According to r2SCAN+U, LiCo(SeO4)2 (C2/m) has a formation energy of -1.06 eV/atom.